{"compound": "transition state of the gas-phase protolysis InCp + CH3SH → In(CH3S) + CpH", "system": "on the singlet surface", "method": "ωB97X-D3(BJ)", "breaking In–C bond length [Å]": 2.92, "breaking-bond In-C MBO": 0.54, "breaking H–S bond length [Å]": 1.58, "breaking-bond H-S MBO": 0.54, "r_In–S (forming bond) [Å]": 2.62, "Mayer's bond order for the nascent indium-sulfur bond": 0.61}